15R-SiC: theory against experiment

Highest zone-center phonon (calculated without LO-TO splitting). Calculations give 923.2 cm⁻¹ with PBEsol, 955.7 cm⁻¹ with revPBE0, 802.3 cm⁻¹ with non-SCC DFTB (tight binding), 898 cm⁻¹ with SevenNet-l3i5 (machine-learned potential), 959.5 cm⁻¹ with HSE06, 862.8 cm⁻¹ with MACE-MPA-0 (machine-learned potential), 911.1 cm⁻¹ with PBE, 945.3 cm⁻¹ with r²SCAN and 973.8 cm⁻¹ with Tersoff (force field). In the lab it is 965 cm⁻¹ (15R, Raman).